Calculated properties

ZrSi2 [Cmcm], off-center P on Zr's site by DFT (PBEsol) (remark: not checked against measurements) → defect formation energy relative to the lowest-energy P site at the Zr-rich limit where a native defect becomes spontaneous 5.44 eV, defect formation energy relative to the lowest-energy P site at the Si-rich limit where a native defect becomes spontaneous 0.00 eV, formation energy relative to the most stable P site, at the midpoint of the chemical potential range 2.70 eV
TiSi2 [Cmcm], P on Si's site, the 4c Si site whose nearest neighbor is Si at 2.38 Å by r2SCAN meta-GGA (remark: not checked against measurements) → defect formation energy relative to the lowest-energy P site at the Ti-rich limit where a native defect becomes spontaneous 0.00 eV, defect formation energy relative to the lowest-energy P site at the Si-rich limit where a native defect becomes spontaneous 0.00 eV, formation energy relative to the most stable P site, at the midpoint of the chemical potential range 0.00 eV
cubic Al3Sc [Pm-3m, no. 221], phosphorus displaced off-center from the scandium lattice site by RPBE (remark: not checked against measurements) → defect formation energy relative to the lowest-energy P site at the Al-rich limit where a native defect becomes spontaneous 0.00 eV, defect formation energy relative to the lowest-energy P site at the Sc-rich limit where a native defect becomes spontaneous 2.92 eV, formation energy relative to the most stable P site, at the midpoint of the chemical potential range 1.44 eV
cubic Mo [Im-3m, no. 229], point defect P_i by r2SCAN meta-GGA (remark: not checked against measurements; may not be converged with the cell's size) → ΔEf relative to the most stable P site 3.73 eV
orthorhombic NiSi [Pnma, no. 62], point defect P_Si by r2SCAN meta-GGA (remark: not checked against measurements) → defect formation energy relative to the lowest-energy P site at the Ni-rich limit where a native defect becomes spontaneous 0.00 eV, defect formation energy relative to the lowest-energy P site at the Si-rich limit where a native defect becomes spontaneous 0.00 eV, formation energy relative to the most stable P site, at the midpoint of the chemical potential range 0.00 eV
cubic Rh [Fm-3m, no. 225], point defect P_Rh by r2SCAN meta-GGA (remark: not checked against measurements) → ΔEf relative to the most stable P site 0.00 eV
orthorhombic PtSi [Pnma, no. 62], point defect P_Si by r2SCAN meta-GGA (remark: not checked against measurements; the crystal distorts easily, so it may depend on the cell) → defect formation energy relative to the lowest-energy P site at the Pt-rich limit where a native defect becomes spontaneous 0.00 eV, defect formation energy relative to the lowest-energy P site at the Si-rich limit where a native defect becomes spontaneous 0.00 eV, formation energy relative to the most stable P site, at the midpoint of the chemical potential range 0.00 eV
Cu [Fm-3m], interstitial P by DFT (PBEsol) (remark: not checked against measurements; a host atom left its site as it relaxed; may not be converged with the cell's size) → ΔEf relative to the most stable P site 2.39 eV